DFT results

bare TiN(100) surface, reaction Mn(EtCp)2 → C14H17Mn* + H* (by C-H scission, on the surface's metal atoms; Mn(EtCp)2 = bis(ethylcyclopentadienyl)manganese), 10 Pa gas pressure, 1.16 nm² cell | transition-state theory on rev-vdW-DF2//r2SCAN+rVV10 (remark: this method missed its lab check on sticking probabilities; crowded by its periodic images; the gas's spin state is unsure; with estimated vibrations) | log10 of the reactive sticking coefficient at 250 °C 0.0
amorphous HfO2 with 6.7 OH per nm², reaction [C8H11O2Si]* + HfCp(NMe2)3 → NMe2* + [C8H11O2Si]Hf(C5H5)(NMe2)2* (HfCp(NMe2)3 = (cyclopentadienyl)tris(dimethylamido)hafnium) at a full inhibitor layer of trimethoxy(phenyl)silane (bound by SiPh(OMe)3 + H* → SiC8H11O2* + CH4O; 2.5 per nm²), 1.19 nm² cell | HSE06-D3(BJ)//r2SCAN+rVV10 (remark: not checked against measurements; from a constrained structure, not a true saddle; one patch of a glass that a learned potential made) | transition-state level, with the zero of energy at the separated reactants 3.40 eV | barrier height measured from the adsorbed state 4.23 eV
bare copper(111), reaction Ru(tmm)(CO)3 → Ru(tmm)(CO)2* + CO* (Ru(tmm)(CO)3 = tricarbonyl(trimethylenemethane)ruthenium) at a full inhibitor layer of butyl(dimethylamino)dimethylsilane (bound by SiMe2(nBu)(NMe2) → SiC8H20N* + ½ H2; 1.3 per nm²), less one molecule per cell,, 10 Pa gas pressure, 1.48 nm² cell | transition-state theory on rev-vdW-DF2//r2SCAN+rVV10 (remark: not checked against measurements; the product can fall back, so it assumes a further step that takes 1 s; with estimated vibrations) | log10 of the net rate per site in s⁻¹ at 150 °C, for this reaction in the absence of competing ones -1.0 | log10 of the net rate per site in s⁻¹ at 250 °C, for this reaction in the absence of competing ones -3.3 | log10 of the net rate per site in s⁻¹ at 350 °C, for this reaction in the absence of competing ones -4.9
amorphous Al2O3 with 7.2 OH per nm², carrying the product of O-H* + RuCpEt(CO)2 → O-RuEt(CO)2* + CpH, reaction RuEt(CO)2* + H2 → RuH(CO)2* + C2H6, 1.11 nm² cell | r2SCAN+rVV10 (remark: one patch of a glass that a learned potential made; the precursor's own reaction is doubtful; the slab has a lower form) | d_TS(H–C) of the bond formed in the reaction 1.72 Å | d_TS(Ru–H) of the bond formed in the reaction 1.63 Å | interatomic H–H distance at the TS for a bond that breaks 1.11 Å | d_TS(Ru–C) of the bond cleaved in the reaction 2.23 Å | lower bound on ν_imag of the transition state 796 cm-1 | ZPE correction to the transition-state energy, relative to the separated reactants 0.12 eV
(2×2)-O/Ru(0001) with 1/4 ML of O at hcp sites, reaction Hf(NMe2)4 → C8H23HfN4* + H* (by C-H scission, on the surface's metal atoms; Hf(NMe2)4 = tetrakis(dimethylamido)hafnium) at a full inhibitor layer of aniline (bound by aniline → C6H6N* + ½ H2; 4.0 per nm²), 10 Pa gas pressure, 1.76 nm² cell | transition-state theory on optB88-vdW//r2SCAN+rVV10 (remark: not checked against measurements; with estimated vibrations) | Arrhenius activation energy of the surface reaction starting from the adsorbed state at 250 °C 1.48 eV | log10[k(250 °C)/s⁻¹] for the adsorbed precursor state reacting -4.6 | log10 of the reactive sticking coefficient at 250 °C -16.3
bare W(110), reaction HfCl4 → HfCl3* + Cl* at a full inhibitor layer of (dimethylamino)dimethyl(3,3,3-trifluoropropyl)silane (bound by SiMe2(C2H4CF3)(NMe2) → SiC6H13NF3* + CH3*; 1.3 per nm²), 1.48 nm² cell, gas at 10 Pa | transition-state theory on r2SCAN+rVV10 (remark: not checked against measurements; the inhibitors move aside, over an unknown barrier; the product can fall back, so it assumes a further step that takes 1 s; with estimated vibrations) | log10 of the net rate per site in s⁻¹ at 150 °C, for this reaction in the absence of competing ones 0.5 | log10 of the net rate per site in s⁻¹ at 250 °C, for this reaction in the absence of competing ones 0.5 | log10 of the net rate per site in s⁻¹ at 350 °C, for this reaction in the absence of competing ones 0.4
amorphous SiO2 with 4.1 OH per 100 Å² of surface, reaction Ru(tmm)(CO)3 → Ru(tmm)(CO)2* + CO (Ru(tmm)(CO)3 = tricarbonyl(trimethylenemethane)ruthenium) at a full inhibitor layer of (dimethylamino)dimethyl(octyl)silane (bound by SiMe2(nOct)(NMe2) + H* → SiC10H23* + C2H7N; 2.8 per nm²), less one molecule per cell,, slab cell with a surface area of 1.45 nm² | r2SCAN+rVV10 (remark: not checked against measurements; one patch of a glass that a learned potential made; the reference layer relaxed to a lower form; the slab has a lower form) | ΔE, separated reactants → adsorbed products 0.89 eV